DFT results

We ran HSE on CaCdOTe in P63mc and found that its bulk modulus is 51 GPa.
When SnCu$_{2}$Ti in P4/mmm is calculated with HSEsol, the calculated band gap is 0.00 eV.
We ran TM on wurtzite BP and found that its energy relative to the zinc blende structure is 9.30 meV/atom.
We ran r²SCAN on YLaS$_{2}$ in R3m and found that its density of states within about 0.2 eV of the Fermi level is 0.248 states/eV per atom, its mean Fermi velocity is 3.769 10⁵ m/s, its Drude plasma energy (mean over directions) is 2.261 eV, its Drude plasma energy (in the basal plane) is 2.473 eV, its Drude plasma energy (along c) is 1.763 eV and its resistivity times mean free path, ρλ (mean over directions) is 44.28 10⁻¹⁶ Ω m².
We ran r²SCAN+SOC on TaZn in P4/mmm and found that its volume is 15.7 Å³ per atom.
When In$_{4}$BiCu in P4/mmm is calculated with rVV10, the calculated band gap is 0.00 eV.
We ran rVV10 on GeSbTe$_{3}$ in R3m (-1.6% [1$\bar{1}$00] uniaxial strain) and found that its lowest optical phonon at the zone centre (negative if imaginary) is 36.37 cm⁻¹.
We ran GGA-PBEsol on BiCoS in Pmn2$_{1}$ and found that its density of states within about 0.2 eV of the Fermi level is 0.456 states/eV per atom.